Simulation summary

Compound, Symmetry, System, Theory, Isotropic ¹³C hyperfine coupling a [MHz], Axial ¹³C hyperfine coupling b (A∥ = a + 2b) [MHz], Net spin on the atom (in its Voronoi cell) [electrons]
3C-SiC, F-43m, "C on Si's site next to O on C's site, 3C polytype, charge +1, spin 1/2, about C3v symmetry, nucleus: C with 4 Si at 1.88 to 1.89 Å, 4.4 Å from the atom with the most spin, mean of 3 alike", DD-PBE0 on HSE06 geometries, 24.4, 0.96, 0.013
carbon, "Fd-3m, no. 227", "substitutional Re (Re_C), charge 0, spin 1/2, about D2d symmetry, nucleus: C with 4 C at 1.52 to 1.54 Å, 5.06 Å from the atom with the most spin, mean of 4 alike", PBEsol on HSE06 geometries, 2.89, 0.25, 0.002